bare monoclinic WO3(001), ordered monolayer of the carboxylic acid C12H22O2 (R-COOH → RCOO* + H*, R = undec-10-enyl, H* on a surface anion), 3.69 molecules per nm², 2 per cell by rev-vdW-DF2 (remark: this kind of calculation missed its lab check; such tilts were far too large; protons moved, so the layer isn't quite the equation's product) -> tail tilt ⟨θ⟩ from the surface normal 48 deg
(0001) face of bare rhenium, ordered monolayer of the carboxylic acid C7H6O2 (R-COOH → RCOO* + ½ H2, R = phenyl), 4.36 molecules per nm², 2 per cell by rev-vdW-DF2 (remark: this kind of calculation missed its lab check; such tilts were far too large; a ring has leant over, and binds through its carbons) -> tail tilt ⟨θ⟩ from the surface normal 40.5 deg
unfunctionalized ZrN(100), ordered monolayer of the phosphonic acid C4H11O3P (R-PO(OH)2 → RPO3H* + ½ H2, R = butyl), 3.82 molecules per nm², 2 per cell by rev-vdW-DF2 (remark: this kind of calculation missed its lab check; such tilts were far too large) -> tail tilt ⟨θ⟩ from the surface normal 62 deg
bare CoSi2(111), ending in a Si-Co-Si trilayer, ordered monolayer of the carboxylic acid C19H38O2 (R-COOH → RCOO* + ½ H2, R = octadecyl), 3.28 molecules per nm², 2 per cell by rev-vdW-DF2 (remark: this kind of calculation missed its lab check; such tilts were far too large) -> tail tilt ⟨θ⟩ from the surface normal 55 deg
clean rutile GeO2(110) slab, ordered monolayer of the alcohol C10H5F17O (R-OH → RO* + H*, R = 1H,1H,2H,2H-perfluorodecyl, H* on a surface anion), 3.74 molecules per nm², 2 per cell by rev-vdW-DF2 (remark: this kind of calculation missed its lab check; sensitive to the slab's thickness; such tilts were far too large; protons moved, so the layer isn't quite the equation's product) -> tail tilt ⟨θ⟩ from the surface normal 19 deg
bare AlN(10-10), ordered monolayer of the alcohol C4H10O (R-OH → RO* + H*, R = butyl, H* on a surface anion), 2.59 molecules per nm², 2 per cell by rev-vdW-DF2 (remark: this kind of calculation missed its lab check; such tilts were far too large) -> tail tilt ⟨θ⟩ from the surface normal 89 deg
(110) face of bare molybdenum, ordered monolayer of the alcohol C4H10O (R-OH → RO* + ½ H2, R = butyl), 4.09 molecules per nm², 2 per cell by rev-vdW-DF2 (remark: this kind of calculation missed its lab check; such tilts were far too large) -> tail tilt ⟨θ⟩ from the surface normal 44 deg